DFT results

TS2 of Zn–Te bond oxidation by H2O2(aq), Zn(OH)(H2O)2–TeH model cluster of ZnTe, 3 further explicit waters, etchant at 1 mol/L, multistep oxidation; at this point: Te-O forms, Zn-Te breaks, O-O breaks and H transfer
functional: B3LYP-D4/C-PCM
Zn-Te distance (bond to the leaving group): 2.746 Å
magnitude of the imaginary frequency: 477 cm-1